Q: What does rVV10 give for stibnite Sb2S3 (Pnma) (+1% uniaxial strain along [001])?
A: The energy relative to the unstrained cell is 0.286 meV/atom and the uniaxial stress, positive in tension is 0.359 GPa.

Task: estimate the DFT (r2SCAN) result for In2MgSe4 (I-42m) (+0.8% biaxial strain in the (110) plane).
Answer: energy relative to the unstrained cell 0.802 meV/atom and mean in-plane stress, positive in tension 0.554 GPa

Task: estimate the DFT (r2SCAN) result for Rb3NbSeTe3 (R3m) (-2.4% biaxial strain in the (0001) plane).
Answer: energy relative to the unstrained cell 3.222 meV/atom and mean in-plane stress, positive in tension -0.500 GPa

Task: estimate the PET-OMat-S (machine-learned potential) result for W (+1% uniaxial strain along [111], other dimensions held).
Answer: energy relative to the unstrained cell 2.351 meV/atom and uniaxial stress, positive in tension 4.562 GPa

Task: estimate the r²SCAN+D4 result for Bi2Na2O2SSe (P4mm) (+1.5% uniaxial strain along [001], other dimensions held).
Answer: energy relative to the unstrained cell 1.256 meV/atom and uniaxial stress, positive in tension 1.407 GPa

Task: estimate the rVV10 result for Ga4S2SeTe (Cm) (+1% biaxial strain in the (100) plane).
Answer: energy relative to the unstrained cell 1.519 meV/atom and mean in-plane stress, positive in tension 0.917 GPa

Task: estimate the DFT (r2SCAN) result for wurtzite AsIn (-4.5% biaxial strain in the (0001) plane).
Answer: energy relative to the unstrained cell 49.08 meV/atom and mean in-plane stress, positive in tension -6.464 GPa

Task: estimate the DFT (PBEsol) result for H6IrLa (R-3m) (+2.4% biaxial strain in the (11-20) plane).
Answer: energy relative to the unstrained cell 4.838 meV/atom and mean in-plane stress, positive in tension 3.478 GPa

Task: estimate the DFT (PBEsol) result for GaO (Imm2) (+1% uniaxial strain along [010]).
Answer: energy relative to the unstrained cell 0.435 meV/atom and uniaxial stress, positive in tension 0.914 GPa

Q: What does PET-OMat-S (machine-learned potential) give for monoclinic NiP2 (C2/c) (+1.5% biaxial strain in the (010) plane)?
A: The energy relative to the unstrained cell is 4.967 meV/atom and the mean in-plane stress, positive in tension is 3.422 GPa.

Q: What does hybrid DFT (HSE06) give for AlNbRu2 (Fm-3m) (+0.8% uniaxial strain along [001])?
A: The energy relative to the unstrained cell is 1.110 meV/atom and the uniaxial stress, positive in tension is 3.104 GPa.

Q: What does SevenNet-0 (machine-learned potential) give for ordered PbSe0.8Te0.2 (R-3m) (+2% biaxial strain in the (0001) plane)?
A: The energy relative to the unstrained cell is 3.587 meV/atom and the mean in-plane stress, positive in tension is 0.989 GPa.

Q: What does DFT (PBEsol) give for AlIrMgTi (F-43m) (+2.4% biaxial strain in the (001) plane)?
A: The energy relative to the unstrained cell is 8.859 meV/atom and the mean in-plane stress, positive in tension is 4.059 GPa.

Task: estimate the CHGNet 0.3.0+D3(BJ) (machine-learned potential) result for K2Li2Se4Ti (C222) (+1.5% shear strain between [100] and [001]).
Answer: energy relative to the unstrained cell 0.096 meV/atom and shear stress 0.080 GPa

Q: What does SCAN+rVV10 give for ordered Ga0.5Al0.5N (R-3m) (+1.5% uniaxial strain along [0001])?
A: The energy relative to the unstrained cell is 3.641 meV/atom and the uniaxial stress, positive in tension is 9.786 GPa.

Q: What does DFT (LDA) give for AlIn3P3Sb (Pm) (+2.4% uniaxial strain along [100], other dimensions held)?
A: The energy relative to the unstrained cell is 4.279 meV/atom and the uniaxial stress, positive in tension is 2.175 GPa.